{"formula": "amorphous ternary oxide containing indium and zinc in a mole ratio of 1 to 2", "case": "Zn atom (bonded to 4 O; 2.50 Å from the defect) at interstitial H (charge +1; as a hydroxyl; nearest metals Zn at 2.3 Å, Zn at 2.5 Å, In at 2.7 Å, In at 2.7 Å and In at 2.7 Å)", "xc": "LAK on r2SCAN geometries", "remark": "such values missed their lab check; a learned potential made the glass", "quadrupole coupling C_Q of ⁶⁷Zn [MHz]": -11.0}
{"formula": "amorphous 1:3:6 indium-gallium-zinc oxide", "case": "Zn atom (bonded to 4 O; 2.86 Å from the defect) at an O vacancy (charge 0; the missing O was bonded to 1 Ga and 2 Zn; nearest metals Zn at 1.3 Å, Ga at 1.6 Å, Ga at 2.8 Å, Zn at 2.9 Å and Zn at 3.4 Å)", "xc": "r²SCAN", "remark": "such values missed their lab check; a learned potential made the glass", "quadrupole coupling C_Q of ⁶⁷Zn [MHz]": -20.3, "field-gradient asymmetry η": 0.41}
{"formula": "amorphous 1:1:4 indium-gallium-zinc oxide", "case": "Zn atom (neighbours O at 1.94, 2.00 and 2.01 Å; H at 1.57 Å; nearest metal Zn at 2.85 Å; 1.57 Å from the defect) at an O vacancy with one H 3.6 Å away (charge -1; as H on metal; the missing O was bonded to 2 In and 2 Zn; the metals nearest to the vacant site are In at 1.8 Å, In at 2.1 Å, Zn at 2.3 Å, Zn at 2.4 Å and In at 3.5 Å)", "xc": "HSE06 on r2SCAN geometries", "remark": "such values missed their lab check; a learned potential made the glass; it may ionize in a larger cell; metals trap two of the electrons, and in HSE06 such forms are almost never as stable as charge +1", "quadrupole coupling C_Q of ⁶⁷Zn [MHz]": -23.4, "field-gradient asymmetry η": 0.14}
{"formula": "amorphous ternary oxide containing indium and zinc in a mole ratio of 1 to 5", "case": "Zn atom (bonded to 4 O; to 5 O without the defect; 3.47 Å from the defect) at an O vacancy holding two H (charge 0; as two H on metals; the missing O was bonded to 4 Zn; nearest metals Zn at 1.9 Å, Zn at 1.9 Å, Zn at 2.3 Å, Zn at 2.4 Å and Zn at 3.1 Å)", "xc": "r²SCAN", "remark": "such values missed their lab check; a learned potential made the glass", "quadrupole coupling C_Q of ⁶⁷Zn [MHz]": 33.1, "field-gradient asymmetry η": 0.24}
{"formula": "amorphous ternary oxide containing gallium and zinc in a mole ratio of 1 to 2", "case": "Zn atom (bonded to 5 O; to 4 O without the defect; 2.61 Å from the defect) at interstitial H (charge +1; as a hydroxyl; nearest metals Ga at 2.4 Å, Zn at 2.5 Å, Zn at 2.6 Å, Zn at 2.8 Å and Ga at 2.9 Å)", "xc": "LAK on r2SCAN geometries", "remark": "such values missed their lab check; a learned potential made the glass; includes a lasting rearrangement of the glass; the sign means little, as η is near 1", "quadrupole coupling C_Q of ⁶⁷Zn [MHz]": 21.3}
{"formula": "amorphous 2:1:3 indium-gallium-zinc oxide", "case": "Zn atom (bonded to 4 O; 3.72 Å from the defect) at interstitial H (charge +1; as a hydroxyl; nearest metals Zn at 2.2 Å, Zn at 2.4 Å, Zn at 2.4 Å, Zn at 2.5 Å and Zn at 3.2 Å)", "xc": "r²SCAN", "remark": "such values missed their lab check; a learned potential made the glass; includes a lasting rearrangement of the glass", "quadrupole coupling C_Q of ⁶⁷Zn [MHz]": 22.0, "field-gradient asymmetry η": 0.81}
{"formula": "amorphous ternary oxide containing gallium and zinc in a mole ratio of 1 to 5", "case": "Zn atom (bonded to 4 O; 3.87 Å from the defect) at an O vacancy holding one H (charge +1; as H on metal; the missing O was bonded to 4 Zn; nearest metals Zn at 1.9 Å, Zn at 2.0 Å, Zn at 2.0 Å, Zn at 2.4 Å and Zn at 3.1 Å)", "xc": "r²SCAN", "remark": "such values missed their lab check; a learned potential made the glass", "quadrupole coupling C_Q of ⁶⁷Zn [MHz]": -13.8, "field-gradient asymmetry η": 0.72}
{"formula": "amorphous 4:1:1 indium-gallium-zinc oxide", "case": "Zn atom (bonded to 4 O; 2.95 Å from the defect) at an O vacancy with one H 3.2 Å away (charge -1; as H on metal; the missing O was bonded to 2 In, 1 Ga and 1 Zn; the metals nearest to the vacant site are Ga at 1.5 Å, In at 1.9 Å, In at 2.1 Å, Ga at 3.7 Å and In at 3.8 Å)", "xc": "HSE06 on r2SCAN geometries", "remark": "such values missed their lab check; a learned potential made the glass; it may ionize in a larger cell; metals trap two of the electrons, and in HSE06 such forms are almost never as stable as charge +1; includes a lasting rearrangement of the glass; the sign means little, as η is near 1", "quadrupole coupling C_Q of ⁶⁷Zn [MHz]": -18.3}
{"formula": "amorphous In-Ga-Zn oxide (In:Ga:Zn = 1:1:2)", "case": "Zn atom (bonded to 4 O; 3.70 Å from the defect) at an O vacancy (charge 0; the missing O was bonded to 1 Ga and 3 Zn; nearest metals Ga at 1.4 Å, Zn at 1.7 Å, Zn at 1.7 Å, Zn at 2.3 Å and Zn at 3.3 Å)", "xc": "LAK on r2SCAN geometries", "remark": "such values missed their lab check; a learned potential made the glass; the sign means little, as η is near 1", "quadrupole coupling C_Q of ⁶⁷Zn [MHz]": 11.1}
{"formula": "amorphous In-Zn oxide (In:Zn = 2:1)", "case": "Zn atom (bonded to 4 O; 3.76 Å from the defect) at interstitial H (charge -1; as H on metal; nearest metals In at 1.8 Å, In at 1.9 Å, Zn at 2.9 Å, In at 3.0 Å and In at 3.2 Å)", "xc": "HSE06 on r2SCAN geometries", "remark": "such values missed their lab check; a learned potential made the glass; usually not the lowest form at this charge", "quadrupole coupling C_Q of ⁶⁷Zn [MHz]": 19.2}
{"formula": "amorphous Ga-Zn oxide (Ga:Zn = 1:1)", "case": "Zn atom (bonded to 5 O at 1.94 to 2.38 Å), defect-free, quenched sample 8", "xc": "r²SCAN", "remark": "such values missed their lab check; a learned potential made the glass", "quadrupole coupling C_Q of ⁶⁷Zn [MHz]": 12.2, "field-gradient asymmetry η": 0.87}
{"formula": "amorphous In-Zn oxide (In:Zn = 1:3)", "case": "Zn atom (bonded to 4 O; 2.97 Å from the defect) at interstitial H (charge -1; as a hydroxyl; nearest metals Zn at 2.4 Å, Zn at 2.4 Å, Zn at 2.7 Å, Zn at 2.8 Å and Zn at 2.9 Å)", "xc": "HSE06 on r2SCAN geometries", "remark": "such values missed their lab check; a learned potential made the glass; it may ionize in a larger cell; metals trap two of the electrons, and in HSE06 such forms are almost never as stable as charge +1; includes a lasting rearrangement of the glass", "quadrupole coupling C_Q of ⁶⁷Zn [MHz]": -16.4}